r2SCAN+rVV10 run on K2BrCl5 in P-1 finished: total magnetic moment per atom = 0.0 μB/atom
r2SCAN+rVV10 run on CaCuGa in Pnma finished: total magnetic moment per atom = 0.0 μB/atom